Relaxed structures from a DFT study of Be on In's site at the P core of the perfect 60° dislocation in InP (F-43m)

They can include metastable forms and reference structures, such as a clean host or a free molecule. Learned potentials proposed many of the starting structures, and made any amorphous part.

The defect in the dipole's cell (BeIn287P288, charge -1), relaxed in r2SCAN:
576
Lattice="19.6787 -20.5315 -0.9592 23.5939 20.5315 0.4259 0 0 16.707" pbc="T T T"
P 23.931 -3.85 -0.053
In 19.039 -2.979 -0.059
P 16.702 -3.881 0.047
In 26.341 -2.991 -0.049
P 21.711 -7.257 0.131
P 29.091 -7.193 0.142
In 24.116 -6.412 0.097
P 31.575 -3.57 0.096
P 11.318 -0.554 0.134
P 21.517 -17.536 0.206
In 23.98 -16.668 0.195
P 24.139 -14.096 0.221
In 26.588 -13.273 0.224
P 26.644 -10.681 0.193
In 21.777 -9.818 0.202
In 29.077 -9.81 0.22
In 16.901 -6.419 0.215
In 31.517 -6.228 0.195
In 16.811 -16.685 0.267
P 16.951 -14.132 0.335
In 19.346 -13.242 0.26
P 19.378 -10.686 0.263
In 14.631 -9.88 0.379
P 14.566 -7.364 0.367
In 34.205 -2.892 0.41
P 12.242 -10.71 0.537
P 42.14 -0.469 0.582
In 37.471 0.439 0.614
In 9.826 -6.45 0.704
In 11.918 -2.978 0.711
P 34.997 -0.414 0.694
P 7.436 -7.299 0.778
P 38.001 2.959 0.768
In 33.449 4.066 0.94
In 35.856 7.31 0.887
In 5.432 -2.965 0.986
P 33.441 6.57 1.002
P 9.639 -3.981 1.074
P 5.999 -0.453 1.102
In 1.324 0.46 1.103
P 31.092 3.181 1.069
In 31.03 10.724 1.112
In 8.559 0.25 1.165
P 9.201 2.808 1.194
In 28.666 7.37 1.178
P 28.634 9.892 1.209
In 11.757 3.565 1.282
P 11.77 6.23 1.265
P 26.318 6.429 1.305
In 14.18 7.198 1.324
P 14.208 9.819 1.262
P 21.492 9.812 1.344
In 16.644 10.668 1.328
In 23.892 10.694 1.31
P 23.964 13.249 1.348
P 16.728 13.254 1.329
In 26.362 14.155 1.305
In 26.448 3.884 1.359
P 19.116 6.387 1.385
In 21.52 7.25 1.372
In 19.178 14.091 1.368
P 19.408 16.655 1.434
P 26.591 16.697 1.406
In 21.873 17.541 1.437
P 16.849 2.947 1.45
P 24.109 2.961 1.472
In 19.254 3.818 1.478
P 14.88 -0.533 1.573
In 17.234 0.384 1.649
P 22.161 -0.464 1.733
P 29.32 -0.421 1.718
In 24.523 0.427 1.717
In 22.656 -2.993 2.01
In 31.42 0.859 2.027
P 20.274 -3.849 2.054
P 27.678 -3.806 2.075
In 15.471 -3.011 2.111
In 30.119 -2.897 2.122
P 25.374 -7.249 2.197
In 20.483 -6.4 2.213
In 27.796 -6.385 2.213
P 17.937 -17.573 2.347
In 20.358 -16.662 2.299
P 20.523 -14.102 2.344
In 22.942 -13.236 2.309
P 22.991 -10.669 2.292
P 30.277 -10.728 2.322
In 25.414 -9.826 2.274
P 18.107 -7.276 2.304
P 32.731 -7.163 2.308
In 15.807 -13.24 2.435
In 18.186 -9.822 2.356
P 15.807 -10.705 2.474
In 13.398 -6.595 2.487
In 35.205 -6.39 2.454
P 13.275 -4.111 2.53
P 35.394 -3.81 2.505
In 11.039 -9.897 2.637
In 37.916 -2.993 2.567
P 11.013 -7.402 2.716
P 38.562 -0.484 2.696
In 41.018 0.429 2.675
In 34.048 0.683 2.825
In 6.339 -6.336 2.876
In 36.95 3.926 2.87
P 6.652 -3.823 2.992
Be 8.742 -3.223 2.973
P 34.558 3.163 3.007
P 37.011 6.451 2.963
In 32.258 7.376 3.105
P 11.526 -1.201 3.246
P 9.362 -1.032 3.228
P 2.452 -0.431 3.186
In 4.935 0.449 3.21
P 5.48 2.987 3.242
In 29.915 4.049 3.169
P 32.214 9.882 3.178
In 7.998 3.768 3.255
P 8.106 6.362 3.278
P 29.867 6.554 3.25
In 10.565 7.179 3.329
In 13.004 10.741 3.333
In 27.47 10.762 3.308
P 13.111 2.864 3.431
P 15.449 6.362 3.429
In 25.122 7.294 3.397
P 17.864 9.808 3.421
P 25.09 9.845 3.389
In 20.286 10.665 3.432
P 27.535 13.299 3.371
In 22.791 14.112 3.442
P 27.645 3.009 3.452
In 15.553 3.772 3.511
In 22.896 3.845 3.547
P 22.743 6.401 3.462
In 17.872 7.229 3.464
P 20.37 13.231 3.453
P 23.023 16.668 3.518
In 25.453 17.582 3.49
In 13.512 0.318 3.586
P 20.517 2.967 3.583
P 18.543 -0.46 3.776
P 25.758 -0.474 3.84
In 20.912 0.423 3.786
In 28.074 0.497 3.767
P 23.93 -3.851 4.125
In 19.044 -2.978 4.129
In 26.34 -2.993 4.127
P 16.704 -3.879 4.223
P 21.71 -7.257 4.308
P 29.091 -7.192 4.319
In 24.115 -6.412 4.274
P 31.575 -3.57 4.273
P 21.516 -17.534 4.383
In 16.809 -16.683 4.445
In 23.978 -16.663 4.37
P 24.138 -14.093 4.397
In 26.587 -13.27 4.4
In 19.344 -13.241 4.438
P 19.376 -10.685 4.441
P 26.644 -10.679 4.37
In 21.776 -9.818 4.379
In 29.077 -9.808 4.397
In 16.901 -6.417 4.393
In 31.518 -6.227 4.372
P 16.95 -14.13 4.515
In 14.629 -9.872 4.587
P 14.563 -7.353 4.605
In 11.98 -3.267 4.595
In 34.205 -2.892 4.587
P 12.239 -10.708 4.71
P 9.624 -4.076 4.741
In 9.805 -6.555 4.801
P 42.139 -0.466 4.758
In 37.471 0.44 4.791
P 7.405 -7.338 4.936
P 34.998 -0.415 4.872
P 38 2.96 4.946
In 5.451 -2.957 5.031
In 33.449 4.067 5.118
In 35.856 7.311 5.067
In 8.661 0.326 5.24
P 31.091 3.183 5.245
P 33.44 6.57 5.179
P 6.096 -0.45 5.289
In 1.323 0.462 5.273
P 9.234 2.867 5.346
In 31.013 10.69 5.28
P 11.773 6.278 5.445
In 28.659 7.354 5.352
P 14.212 9.828 5.437
P 28.617 9.874 5.384
In 11.786 3.648 5.492
In 26.446 3.878 5.534
P 26.311 6.421 5.481
In 14.195 7.212 5.503
In 21.522 7.252 5.547
P 21.494 9.814 5.519
In 16.649 10.673 5.504
In 23.895 10.697 5.481
P 16.73 13.258 5.506
P 23.97 13.253 5.519
In 19.179 14.094 5.544
In 26.369 14.161 5.463
P 26.605 16.706 5.549
P 16.857 2.953 5.631
P 24.106 2.957 5.648
P 19.118 6.389 5.561
P 19.408 16.657 5.611
In 21.873 17.543 5.612
P 14.907 -0.545 5.696
In 19.264 3.822 5.654
In 17.26 0.399 5.818
P 22.161 -0.467 5.909
P 29.319 -0.422 5.894
In 24.523 0.424 5.894
P 20.278 -3.853 6.235
In 22.658 -2.994 6.19
In 31.421 0.858 6.197
P 27.677 -3.806 6.253
In 15.451 -3.024 6.272
In 30.118 -2.897 6.299
P 25.374 -7.248 6.374
In 20.485 -6.404 6.393
In 27.796 -6.385 6.391
P 17.935 -17.571 6.526
In 20.356 -16.66 6.475
P 20.522 -14.1 6.522
In 22.94 -13.234 6.486
P 22.99 -10.667 6.469
P 30.278 -10.72 6.501
In 18.187 -9.822 6.536
In 25.413 -9.824 6.451
P 18.107 -7.275 6.482
P 32.732 -7.162 6.485
In 15.808 -13.244 6.619
In 35.206 -6.389 6.632
P 15.811 -10.709 6.667
In 13.354 -6.494 6.691
P 13.173 -3.975 6.7
P 35.394 -3.809 6.683
In 37.915 -2.992 6.744
In 11.04 -9.882 6.805
In 41.014 0.431 6.849
P 10.993 -7.374 6.871
P 38.559 -0.482 6.874
In 6.297 -6.433 7.039
In 8.812 -3.218 6.987
In 34.046 0.682 7.001
In 36.949 3.926 7.049
P 37.01 6.452 7.142
P 6.388 -3.901 7.158
P 34.557 3.163 7.185
P 2.466 -0.429 7.348
In 29.916 4.05 7.347
In 32.261 7.381 7.283
P 9.583 -0.763 7.387
In 4.949 0.449 7.359
P 5.485 2.988 7.413
In 8 3.771 7.428
P 29.87 6.556 7.427
P 32.216 9.889 7.353
P 8.108 6.366 7.45
In 10.564 7.191 7.522
In 13.006 10.744 7.512
In 27.45 10.732 7.484
P 27.489 13.266 7.547
P 13.143 2.845 7.586
P 27.646 3.009 7.629
P 15.456 6.374 7.608
P 22.736 6.394 7.639
In 17.879 7.235 7.642
In 25.115 7.282 7.574
P 17.867 9.813 7.597
P 25.072 9.83 7.566
In 20.29 10.668 7.608
P 20.374 13.234 7.628
In 22.796 14.114 7.613
In 25.474 17.584 7.644
In 13.603 0.263 7.697
In 15.556 3.785 7.689
In 22.894 3.838 7.724
P 23.038 16.669 7.684
P 20.515 2.963 7.762
In 28.076 0.498 7.945
P 18.537 -0.46 7.952
P 25.76 -0.474 8.016
In 20.91 0.418 7.961
P 23.93 -3.852 8.304
In 19.025 -2.982 8.295
In 26.34 -2.993 8.306
P 16.677 -3.878 8.393
P 31.576 -3.569 8.45
In 23.98 -16.662 8.541
P 26.645 -10.677 8.545
P 21.71 -7.258 8.488
P 29.092 -7.19 8.497
In 24.116 -6.414 8.453
In 31.519 -6.226 8.55
P 21.52 -17.537 8.553
In 16.809 -16.682 8.625
P 24.139 -14.092 8.571
In 26.587 -13.267 8.574
In 19.345 -13.24 8.618
P 19.377 -10.684 8.621
In 21.777 -9.819 8.558
In 29.078 -9.805 8.577
In 16.896 -6.416 8.567
P 11.442 -0.65 8.582
P 16.95 -14.129 8.7
In 14.618 -9.845 8.759
P 14.542 -7.317 8.774
In 12.05 -3.105 8.837
In 34.206 -2.891 8.765
P 12.233 -10.694 8.884
P 42.141 -0.47 8.925
In 9.828 -6.609 8.999
In 37.468 0.443 8.97
P 7.412 -7.329 9.117
P 9.777 -4.122 9.119
P 34.995 -0.412 9.051
P 37.998 2.964 9.127
In 35.855 7.322 9.243
In 5.377 -2.941 9.263
In 33.45 4.07 9.296
In 8.595 0.366 9.435
In 1.323 0.46 9.433
P 31.092 3.184 9.424
P 33.441 6.574 9.356
P 6.054 -0.452 9.464
P 9.22 2.888 9.528
In 28.662 7.355 9.529
In 31.019 10.691 9.459
In 11.795 3.604 9.647
P 11.775 6.255 9.617
P 14.211 9.827 9.615
P 28.621 9.877 9.561
In 26.355 14.152 9.647
In 26.447 3.877 9.712
P 19.118 6.39 9.74
P 26.313 6.421 9.658
In 14.188 7.209 9.68
In 21.522 7.251 9.725
P 21.49 9.812 9.697
In 16.648 10.672 9.68
In 23.889 10.693 9.661
P 23.957 13.248 9.698
P 16.731 13.257 9.682
In 19.181 14.092 9.719
P 26.556 16.699 9.739
P 16.859 2.957 9.808
P 24.107 2.957 9.825
In 19.265 3.824 9.832
P 19.413 16.655 9.783
In 21.879 17.54 9.779
P 14.935 -0.55 9.88
In 17.273 0.406 10.007
P 22.16 -0.467 10.085
P 29.321 -0.42 10.072
In 24.522 0.423 10.069
P 20.262 -3.851 10.407
P 27.679 -3.806 10.43
In 22.648 -2.995 10.363
In 31.421 0.862 10.383
In 15.482 -3.019 10.484
In 30.12 -2.896 10.476
In 20.362 -16.665 10.649
P 22.994 -10.67 10.645
In 25.417 -9.829 10.63
P 25.377 -7.252 10.551
In 20.478 -6.402 10.568
In 27.797 -6.384 10.569
P 17.942 -17.579 10.697
P 20.527 -14.105 10.696
In 22.945 -13.237 10.663
P 30.279 -10.726 10.677
In 18.182 -9.818 10.712
P 18.099 -7.271 10.659
P 32.733 -7.161 10.662
In 15.802 -13.225 10.795
P 15.798 -10.687 10.841
In 35.207 -6.39 10.808
In 13.357 -6.47 10.881
P 13.198 -3.95 10.921
P 35.399 -3.81 10.858
In 37.922 -2.995 10.919
In 11.049 -9.893 11
P 38.564 -0.486 11.046
In 41.02 0.424 11.021
P 11.009 -7.389 11.078
In 6.293 -6.443 11.227
In 34.048 0.687 11.183
In 36.948 3.938 11.227
P 6.374 -3.91 11.343
In 8.779 -3.184 11.273
P 37.005 6.466 11.323
P 34.557 3.169 11.364
P 2.434 -0.43 11.523
In 4.903 0.458 11.534
In 29.917 4.052 11.524
In 32.261 7.382 11.461
P 32.219 9.891 11.533
P 9.526 -0.736 11.569
P 5.479 2.99 11.587
In 7.993 3.789 11.613
P 8.106 6.378 11.628
P 29.87 6.558 11.604
In 10.57 7.181 11.694
P 25.071 9.829 11.743
In 13.005 10.744 11.689
In 27.45 10.728 11.663
P 27.485 13.263 11.725
In 13.552 0.251 11.841
P 13.137 2.837 11.759
P 27.647 3.01 11.806
P 15.452 6.368 11.784
P 22.738 6.394 11.817
In 17.873 7.232 11.819
In 25.116 7.281 11.751
P 17.864 9.81 11.775
In 20.285 10.665 11.786
P 20.367 13.231 11.806
In 22.787 14.11 11.795
In 25.44 17.584 11.838
P 20.517 2.965 11.94
In 15.551 3.778 11.866
In 22.895 3.84 11.902
P 23.014 16.665 11.867
P 18.547 -0.457 12.135
In 20.917 0.421 12.141
In 28.074 0.498 12.121
P 25.758 -0.473 12.194
P 23.928 -3.851 12.475
In 19.03 -2.979 12.482
In 26.339 -2.992 12.48
In 24.116 -6.413 12.626
P 16.685 -3.876 12.601
P 31.577 -3.569 12.627
P 21.519 -17.539 12.733
In 23.98 -16.665 12.722
P 26.647 -10.684 12.727
In 21.778 -9.82 12.731
P 21.711 -7.258 12.659
P 29.092 -7.194 12.674
In 31.519 -6.227 12.727
In 16.813 -16.689 12.793
P 24.14 -14.095 12.75
In 26.592 -13.277 12.764
In 19.348 -13.243 12.789
P 19.379 -10.686 12.791
In 29.079 -9.811 12.754
In 16.893 -6.413 12.751
P 11.386 -0.631 12.76
P 16.955 -14.136 12.859
In 14.611 -9.822 12.942
In 34.208 -2.893 12.939
P 14.533 -7.292 12.971
P 12.231 -10.68 13.088
In 12.042 -3.081 13.062
P 42.133 -0.47 13.107
In 37.476 0.439 13.143
In 9.829 -6.598 13.195
P 35.003 -0.415 13.225
P 7.413 -7.327 13.3
P 38.002 2.96 13.296
P 9.774 -4.116 13.371
In 35.854 7.334 13.43
In 5.366 -2.945 13.457
In 33.451 4.076 13.475
P 33.442 6.581 13.536
P 5.99 -0.447 13.631
In 8.503 0.373 13.6
In 1.313 0.46 13.62
P 31.092 3.191 13.602
In 31.021 10.694 13.64
P 9.204 2.883 13.702
In 28.663 7.357 13.708
P 28.623 9.878 13.739
In 11.785 3.587 13.823
P 11.773 6.244 13.794
P 26.315 6.423 13.836
P 14.209 9.824 13.791
In 23.889 10.692 13.839
In 26.354 14.15 13.829
In 26.447 3.879 13.889
P 19.116 6.388 13.916
In 14.184 7.205 13.856
In 21.52 7.25 13.902
P 21.489 9.811 13.874
In 16.646 10.671 13.858
P 23.956 13.247 13.876
P 16.729 13.256 13.86
In 19.178 14.092 13.899
P 26.547 16.697 13.918
P 14.92 -0.55 14.038
P 16.854 2.953 13.986
P 24.107 2.958 14.003
In 19.259 3.821 14.009
P 19.411 16.654 13.966
In 21.877 17.539 13.971
P 29.321 -0.419 14.248
In 17.258 0.398 14.179
In 24.523 0.426 14.249
P 22.161 -0.465 14.266
In 22.658 -2.993 14.539
In 31.422 0.864 14.549
P 20.278 -3.852 14.582
P 27.678 -3.805 14.605
P 25.374 -7.249 14.727
In 20.485 -6.403 14.742
In 27.796 -6.384 14.744
In 15.433 -3.019 14.671
In 30.119 -2.895 14.651
In 20.36 -16.665 14.828
In 22.943 -13.238 14.84
P 22.991 -10.67 14.822
In 25.414 -9.826 14.805
P 18.109 -7.276 14.832
P 32.731 -7.165 14.839
P 17.938 -17.575 14.876
P 20.525 -14.104 14.873
P 30.278 -10.734 14.854
In 18.19 -9.822 14.885
In 15.811 -13.249 14.958
P 15.817 -10.716 14.989
In 35.204 -6.391 14.986
P 35.394 -3.811 15.036
In 13.335 -6.4 15.068
In 37.916 -2.993 15.097
In 11.043 -9.844 15.198
P 13.14 -3.884 15.194
P 38.564 -0.485 15.226
In 41.021 0.427 15.206
P 10.994 -7.334 15.299
In 6.297 -6.435 15.415
In 34.048 0.682 15.352
In 36.951 3.925 15.399
P 6.371 -3.907 15.53
P 34.558 3.163 15.537
P 37.013 6.45 15.492
In 8.787 -3.195 15.552
In 32.264 7.395 15.641
P 9.447 -0.715 15.698
P 2.427 -0.43 15.707
In 4.893 0.455 15.732
In 29.918 4.058 15.703
P 32.223 9.904 15.716
P 5.474 2.984 15.768
In 7.996 3.747 15.811
P 8.109 6.349 15.815
P 29.874 6.565 15.784
In 27.451 10.732 15.842
P 13.139 2.835 15.939
In 10.567 7.17 15.871
In 25.116 7.282 15.928
P 25.073 9.83 15.921
In 13.003 10.738 15.865
P 27.488 13.264 15.905
In 13.562 0.24 16.024
P 27.648 3.014 15.984
In 15.545 3.784 16.041
P 15.452 6.373 15.959
P 22.737 6.394 15.993
In 17.874 7.234 15.995
P 17.865 9.811 15.952
In 20.287 10.667 15.964
P 20.371 13.232 15.984
In 22.792 14.112 15.975
In 25.466 17.579 16.037
P 20.513 2.965 16.116
In 22.892 3.839 16.079
P 23.031 16.666 16.053
P 18.535 -0.459 16.312
In 20.906 0.42 16.319
In 28.077 0.502 16.298
P 25.761 -0.471 16.371
